Simulation summary

Calculations on GeSiC2 (P-6m2) (+0.5% uniaxial strain along [11-20]) with r2SCAN+D3(BJ) yield a lattice parameter c of 6.991 Å, a density of 3.444 g/cm³, an average nearest-neighbour interatomic distance of 1.818 Å, a minimum first-shell distance around Si of 1.817 Å, a distance from silicon to the furthest atom in its first coordination sphere of 1.821 Å and an average lateral strain of -0.050 %.
Calculations on Al9NbTi2 (P-3m1) with DFT-LDA yield an atomic volume of 15 Å^3/atom.
With HISS, we obtain for Li2Na2HfTe4 (C222) (remark: doubtful) a directionally averaged hole effective mass (harmonic mean) of 2.778 m0.
Calculations on Al2Cd3ZnSrBaSi2 (P1) with r2SCAN meta-GGA yield an atomic volume of 23 Å^3/atom.